Pd<sub>2</sub>SbHg [Fm-3m] by r²SCAN → electronic density of states near the Fermi level (within about 0.2 eV) 0.370 states/eV per atom
Zr<sub>5</sub>TaC<sub>4</sub> [P3m1], at a pressure of 1.5 GPa by r²SCAN → electronic density of states near the Fermi level (within about 0.2 eV) 0.496 states/eV per atom
AlZrCN [P4/mmm] by r²SCAN → electronic density of states near the Fermi level (within about 0.2 eV) 0.225 states/eV per atom
CrNbMo2C2 [P3m1], on the lattice of TaNbMo2C2 by GGA-PBEsol → electronic density of states near the Fermi level (within about 0.2 eV) 0.606 states/eV per atom, isotropically averaged Drude plasma energy 4.306 eV, ħω_p,ab 4.479 eV, intraband plasma frequency ω<sub>p</sub> (E ∥ c) 3.938 eV, ⟨ρλ⟩ (orientational average) 11.11 10⁻¹⁶ Ω m², in-plane ρ<sub>0</sub> × λ (⊥ c) 9.706 10⁻¹⁶ Ω m²
Ca2CoAg [P4/mmm], -1% biaxial strain in the (001) plane by GGA-PBEsol → electronic density of states near the Fermi level (within about 0.2 eV) 0.965 states/eV per atom, Fermi-surface average of v<sub>F</sub> 2.599 10⁵ m/s, spin polarisation near the Fermi level -60.47 %, max. atomic spin moment m<sub>s</sub> 0.902 μ_B, strain energy E<sub>s</sub> 0.540 meV per atom, average in-plane stress (tensile positive) -0.474 GPa
tungsten diarsenide (WAs<sub>2</sub>) [I4/mmm] by r²SCAN → electronic density of states near the Fermi level (within about 0.2 eV) 0.594 states/eV per atom, Fermi-surface average of v<sub>F</sub> 5.812 10⁵ m/s
MoReP2Cl2 [Cm] by LDA → electronic density of states near the Fermi level (within about 0.2 eV) 0.481 states/eV per atom
KYCuO<sub>3</sub> [Imm2], lattice fixed to that of KScCuO<sub>3</sub> by GGA-PBEsol → electronic density of states near the Fermi level (within about 0.2 eV) 0.138 states/eV per atom
Pt<sub>3</sub>TeSe<sub>5</sub> [P3m1] by MS2 (remark: doubtful: the average over energy may be far from the value at the Fermi level itself, and can even change the other way) → electronic density of states near the Fermi level (within about 0.2 eV) 0.238 states/eV per atom
niobium ditelluride (NbTe<sub>2</sub>), 2D sheet by GGA-PBE → electronic density of states near the Fermi level (within about 0.2 eV) 0.638 states/eV per atom
PtH [Fm-3m] by revPBE → electronic density of states near the Fermi level (within about 0.2 eV) 0.274 states/eV per atom, Fermi-surface average of v<sub>F</sub> 7.073 10⁵ m/s
VHfCN [P4/mmm], -1% biaxial strain in the (001) plane by GGA-PBE → electronic density of states near the Fermi level (within about 0.2 eV) 0.632 states/eV per atom, average in-plane stress (tensile positive) -6.304 GPa
ZrSnTe<sub>4</sub>, 2D sheet by LDA → electronic density of states near the Fermi level (within about 0.2 eV) 0.340 states/eV per atom
tin disulfide (SnS<sub>2</sub>) [P6<sub>3</sub>/mmc] by PBEsol+D3(BJ) (remark: doubtful) → electronic density of states near the Fermi level (within about 0.2 eV) 0.170 states/eV per atom
Pb<sub>3</sub>Si [R3m] by LDA → electronic density of states near the Fermi level (within about 0.2 eV) 0.262 states/eV per atom, Fermi-surface average of v<sub>F</sub> 6.113 10⁵ m/s, polycrystalline shear modulus in the Voigt-Reuss-Hill approximation 17.83 GPa, VRH Young's modulus 46.90 GPa, elastic stiffness constant C<sub>11</sub> 66.77 GPa, elastic stiffness constant C<sub>12</sub> 29.96 GPa
ZrTiSe<sub>4</sub>, 2D sheet, under an in-plane biaxial strain of +0.5% by GFN1-xTB (tight binding) → electronic density of states near the Fermi level (within about 0.2 eV) 0.579 states/eV per atom, strain energy E<sub>s</sub> 0.322 meV per atom, average in-plane stress (tensile positive) 0.210 N/m
Ag2Pb3 [P-3m1] by GGA-PBE → electronic density of states near the Fermi level (within about 0.2 eV) 0.493 states/eV per atom
bcc lead by GGA-PBEsol → electronic density of states near the Fermi level (within about 0.2 eV) 0.580 states/eV per atom, Fermi-surface average of v<sub>F</sub> 13.41 10⁵ m/s
RhCu<sub>3</sub> [Cmmm], +1.5% (001) biaxial strain, out-of-plane dimension fixed by GGA-PBEsol → electronic density of states near the Fermi level (within about 0.2 eV) 0.745 states/eV per atom, Fermi-surface average of v<sub>F</sub> 3.785 10⁵ m/s, strain energy E<sub>s</sub> 6.290 meV per atom, average in-plane stress (tensile positive) 5.841 GPa
HfNbAlC [P-3m1], uniaxial strain ∥ [0001]: +3% by GGA-PBE → electronic density of states near the Fermi level (within about 0.2 eV) 0.351 states/eV per atom, strain energy E<sub>s</sub> 9.763 meV per atom, uniaxial stress (tension positive) 6.525 GPa
Zr<sub>2</sub>AlN MAX phase, ε<sub>biax</sub> = -2% in the (0001) plane by GGA-PBE → electronic density of states near the Fermi level (within about 0.2 eV) 0.402 states/eV per atom, strain energy E<sub>s</sub> 12.18 meV per atom, average in-plane stress (tensile positive) -5.898 GPa
CSi<sub>3</sub> [P3m1] by GGA-PBE → electronic density of states near the Fermi level (within about 0.2 eV) 0.240 states/eV per atom, Fermi-surface average of v<sub>F</sub> 5.398 10⁵ m/s
LaMnMg2 [P4/mmm] by GGA-PBE → electronic density of states near the Fermi level (within about 0.2 eV) 0.977 states/eV per atom, Fermi-surface average of v<sub>F</sub> 3.464 10⁵ m/s, spin polarisation near the Fermi level -11.84 %, max. atomic spin moment m<sub>s</sub> 3.597 μ_B
PtCu<sub>2</sub> [Fm-3m] by GGA-PBE (remark: doubtful) → electronic density of states near the Fermi level (within about 0.2 eV) 0.421 states/eV per atom, Fermi-surface average of v<sub>F</sub> 3.037 10⁵ m/s
α-iron by LDA → electronic density of states near the Fermi level (within about 0.2 eV) 0.905 states/eV per atom, Fermi-surface average of v<sub>F</sub> 4.214 10⁵ m/s, spin polarisation near the Fermi level 45.53 %, max. atomic spin moment m<sub>s</sub> 2.192 μ_B [observed: ordered moment = 2.22 μB (bcc, for Fe, polarised neutron diffraction)]
Pt<sub>2</sub>SSe<sub>3</sub> [P3m1], uniaxial strain ∥ [11-20]: +2.4%, transverse dimensions constant by GGA-PBE (remark: doubtful) → electronic density of states near the Fermi level (within about 0.2 eV) 0.212 states/eV per atom
HfCoSi [F-43m], at 16 GPa by r²SCAN → electronic density of states near the Fermi level (within about 0.2 eV) 0.852 states/eV per atom, Fermi-surface average of v<sub>F</sub> 2.283 10⁵ m/s, spin polarisation near the Fermi level -68.16 %, max. atomic spin moment m<sub>s</sub> 0.632 μ_B
NbPCl [P3m1] by PBE+D3(BJ) → electronic density of states near the Fermi level (within about 0.2 eV) 0.764 states/eV per atom, Fermi-surface average of v<sub>F</sub> 3.170 10⁵ m/s
hexagonal WC [P-6m2], +1.2% shear strain between [1-100] and [11-20] by SCAN → electronic density of states near the Fermi level (within about 0.2 eV) 0.136 states/eV per atom, strain energy E<sub>s</sub> 1.063 meV per atom, τ<sub>shear</sub> 2.786 GPa
Pt<sub>2</sub>Pd<sub>3</sub>Ge<sub>2</sub>Si<sub>3</sub> [P3m1], lattice fixed to that of Pt<sub>2</sub>Ni<sub>3</sub>Ge<sub>2</sub>Si<sub>3</sub> by GGA-PBEsol → electronic density of states near the Fermi level (within about 0.2 eV) 0.344 states/eV per atom
Au<sub>2</sub>Ga<sub>2</sub>Se<sub>3</sub>Te [P3m1], lattice fixed to that of In<sub>2</sub>Ga<sub>2</sub>Se<sub>3</sub>Te by PBE+D3(BJ) → electronic density of states near the Fermi level (within about 0.2 eV) 0.547 states/eV per atom
NbTi<sub>3</sub>Si<sub>4</sub> [Pmmm] by GGA-PBE → electronic density of states near the Fermi level (within about 0.2 eV) 0.619 states/eV per atom